{"compound": "CsPbBrCl₂ perovskite", "space_group": "No. 123", "method": "r2SCAN", "average electron effective mass [m_e]": 0.23}
{"compound": "CdMg3SeS3", "space_group": "Pmm2", "method": "GLLB-SC", "remark": "doubtful", "directionally averaged hole effective mass (harmonic mean) [m_e]": 0.847}
{"compound": "Si₃CGe₂(100)", "space_group": "No. 119", "system": "t_film = 5.4 Å", "method": "LDA", "remark": "doubtful: the cell's symmetry or starting geometry may have kept it from a lower structure", "avg. NN distance r_NN [Å]": 2.151, "slab thickness between the outermost nuclei [Å]": 4.670, "smallest interatomic separation [Å]": 1.858}
{"compound": "CrMn₂Se₃(100)", "space_group": "No. 71", "system": "t_film = 3.7 Å", "method": "PET-OMat-S (machine-learned potential)", "specific surface energy [J/m^2]": 0.36}
{"compound": "Fe₃Ag", "space_group": "No. 221", "method": "r2SCAN", "density of states within about 0.4 eV of the Fermi energy [states/eV per atom]": 0.824, "spin polarization ratio near the Fermi energy [%]": -68.23, "largest atomic spin magnetic moment [μ_B]": 2.856}
{"compound": "Sn3SiS8", "space_group": "C2", "method": "PET-OMat-S (machine-learned potential)", "Debye temperature derived from elastic moduli [K]": 206.5}
{"compound": "BaCaAl₈", "space_group": "No. 65", "method": "PBE", "calculated band-gap energy [eV]": 0.00}
{"compound": "TiZr3SSe7", "space_group": "P3m1", "system": "neutral Zr vacancy (site 2 of 3), 36-atom cell, from the pure elements", "method": "r2SCAN", "remark": "doubtful: it includes the strain energy of another functional's geometry", "defect formation enthalpy ΔH_f [eV]": 8.04}
{"compound": "Ga₅P₂As₂Sb", "space_group": "No. 44", "method": "PBEsol", "formation energy from the elements [eV per atom]": -0.28}
{"compound": "SiO₂", "system": "thin film exposing the (001) face, thickness of about 7 Å, with substitution of the outermost O by Se", "method": "HSE06@PBE", "CBM depth below vacuum [eV]": 3.64}
{"compound": "HfNiGeSi(010)", "space_group": "No. 11", "system": "t_film = 7.3 Å", "method": "r2SCAN", "remark": "doubtful: it includes the strain energy of another functional's geometry", "specific surface energy [J/m^2]": 1.83}
{"compound": "TiO₂", "space_group": "No. 62", "method": "PBE", "lattice constant a [Å]": 5.979, "b [Å]": 3.770, "lattice parameter c [Å]": 9.045, "ρ [g/cm³]": 2.602, "avg. NN distance r_NN [Å]": 1.840, "smallest interatomic separation [Å]": 1.784, "expt.": "TiO2 (orthorhombic): density 4170 kg/m³, or 4.17 g/cm³ (293 K)"}
{"compound": "AuCuSn₂", "space_group": "No. 164", "method": "PBEsol", "formation energy from the elements [eV per atom]": -0.16}
{"compound": "InAlAsSb", "space_group": "R3m", "system": "(11-20) surface, 4.3 Å film", "method": "revPBE+D3", "remark": "doubtful: it includes the strain energy of another functional's geometry", "specific surface energy [J/m^2]": 0.53}
{"compound": "NaPb3", "space_group": "Pm-3m", "method": "r2SCAN", "remark": "doubtful", "mean Fermi speed [10⁵ m/s]": 6.310}
{"compound": "Mg₄I₅Br₃", "space_group": "No. 8", "system": "2D sheet, 2L", "method": "r2SCAN+D3(BJ)", "calculated band-gap energy [eV]": 4.34}
{"compound": "LaRhGe3", "space_group": "I4mm", "system": "(100) surface, 6.6 Å film", "method": "MS2", "remark": "doubtful: it includes the strain energy of another functional's geometry", "specific surface energy [J/m^2]": 1.17}
{"compound": "SrCaIr₃O₈", "space_group": "No. 160", "system": "N dopant on an O site (N_O) (site 3 of 4), 1 of 16 replaced", "method": "PBEsol", "density of states within about 0.4 eV of the Fermi energy [states/eV per atom]": 0.462}
{"compound": "Ga₃PAsSb", "space_group": "No. 8", "method": "PET-OMAD-S (machine-learned potential)", "bulk modulus K [GPa]": 61}
{"compound": "Cu(111)", "space_group": "No. 225", "system": "t_film = 4.1 Å", "method": "PBEsol", "avg. NN distance r_NN [Å]": 2.513, "slab thickness between the outermost nuclei [Å]": 2.048, "smallest interatomic separation [Å]": 2.513}
{"compound": "SnGeO₄(010)", "space_group": "No. 65", "system": "t_film = 10.0 Å", "method": "PBE", "ionization energy [eV]": 7.16}
{"compound": "LaAsTe", "space_group": "Pnma", "system": "Se substituting for As, 12.5% Se", "method": "PBEsol", "lattice constant a [Å]": 7.773, "b [Å]": 4.179, "lattice parameter c [Å]": 10.21, "average bond length at the dopant site (2 nearest neighbors) [Å]": 2.692, "ΔV/V (per-atom volumes) [%]": 0.590}
{"compound": "InGaS₂", "space_group": "No. 186", "system": "2D sheet, 2L", "method": "optB88-vdW", "remark": "doubtful", "ionization energy [eV]": 6.34}
{"compound": "Al₃BiAsSb", "space_group": "No. 156", "method": "r2SCAN", "mean atomic volume [Å³/atom]": 28.0}
{"compound": "Zn₂ZrTiO₆", "space_group": "No. 12", "method": "PBE0+D3(BJ)-ATM", "remark": "doubtful: it includes the strain energy of another functional's geometry", "energy of mixing ΔE_mix (reference states: ZnZrO₃ and ZnTiO₃, both in space group C2/m) [meV per atom]": 24.81}
{"compound": "FeCoB₂(010)", "space_group": "No. 38", "system": "t_film = 4.3 Å", "method": "PBE", "density of states within about 0.2 eV of the Fermi energy [states/eV per atom]": 0.901, "spin polarization ratio near the Fermi energy [%]": -46.11, "largest atomic spin magnetic moment [μ_B]": 2.067}
{"compound": "Fe₃Al", "space_group": "No. 225", "system": "In dopant on an Al site (In_Al), 1 of 8 replaced", "method": "LDA", "remark": "doubtful: the average over energy may be far from the value at the Fermi level itself, and can even change the other way", "density of states within about 0.4 eV of the Fermi energy [states/eV per atom]": 1.138, "spin polarization ratio near the Fermi energy [%]": -10.36}
{"compound": "Al₄N₃P", "space_group": "No. 156", "system": "S dopant on a P site (S_P), 1 of 4 replaced", "method": "r2SCAN+SOC", "density of states within about 0.4 eV of the Fermi energy [states/eV per atom]": 0.105}
{"compound": "NiCu", "space_group": "P4/nmm", "system": "(110) surface, 3.5 Å film", "method": "PBEsol", "work function Φ [eV]": 4.96}
{"compound": "Mo₄S₆TeSe", "system": "2D sheet", "method": "WC", "remark": "doubtful", "ionization energy [eV]": 5.95}
{"compound": "Hg₃STe₂", "space_group": "No. 156", "system": "vanadium dopant on a Hg site (next to 4 Te), 1 of 12 replaced", "method": "PBE", "remark": "doubtful: it includes the strain energy of another functional's geometry", "energy of substitution [eV]": 0.68}
{"compound": "Mo₂CoS₄(001)", "space_group": "No. 12", "system": "t_film = 5.4 Å", "method": "r2SCAN", "density of states within about 0.2 eV of the Fermi energy [states/eV per atom]": 0.898}